## barium monoferrite (BaFe2S4)
HSE06 hybrid DFT results
magnetic moment: 0.0 μB per atom

## MoCo3 intermetallic (I4/mmm, No. 139), constrained to the MoPt3 lattice
DFT (PBEsol) results
magnetic moment: 0.7 μB per atom

## Cu1 O2 S1 Si1 (Pmc21, No. 26), at 1 gigapascals
r²SCAN+rVV10 results
remark: doubtful: the k-mesh, or the interpolation on it, may be too coarse
magnetic moment: 0.1 μB per atom

## CaCrMnP2 (I-4m2)
PBEsol+SOC results
magnetic moment: 0.6 μB per atom

## L12 Fe3Pt, +3% (111) biaxial strain
DFT-LDA results
magnetic moment: 2.1 μB per atom
measured: unstrained Fe3Pt (Cu3Au (L1_2) type, ordered, Pm-3m): saturation moment per atom = 2.2 μB (extrapolated to 0 K, magnetization)

## WMn2Pt intermetallic (P4/mmm, No. 123), under uniaxial strain of +1.6% in the [110] direction, other dimensions fixed
PBEsol+SOC results
magnetic moment: 0.5 μB per atom

## CrRh5 intermetallic (Cmmm, No. 65)
PBEsol+SOC results
magnetic moment: 0.1 μB per atom

## MnGa (Pm-3m)
HSE06 hybrid DFT results
magnetic moment: 2.1 μB per atom

## cobalt platinum nickel nitride CoPtNi2N (P4/mmm, No. 123)
vdW-DF-cx results
remark: not the ground state
magnetic moment: 0.0 μB per atom

## NaCrTiS4 (Cm), at 2.5 GPa
HLE17 results
magnetic moment: 0.4 μB per atom

## tantalum molybdenum chromium oxide TaMo2CrO6 (R3, No. 146)
DFT (PBEsol) results
remark: doubtful
magnetic moment: 0.0 μB per atom

## Zr2Ti2PbGa intermetallic (I4mm, No. 107)
r2SCAN meta-GGA results
magnetic moment: 0.4 μB per atom

## MoFe2GaN (P4/mmm)
r²SCAN+rVV10 results
magnetic moment: 0.8 μB per atom

## TaCo2In intermetallic (Fm-3m, No. 225), constrained to the TaRu2In lattice
DFT (PBEsol) results
magnetic moment: 0.5 μB per atom

## Co2HfV intermetallic (P4/mmm, No. 123)
r²SCAN-L results
magnetic moment: 0.8 μB per atom

## Hf1 S4 Se2 V2 (P-3m1, No. 164)
rVV10+SOC results
magnetic moment: 0.2 μB per atom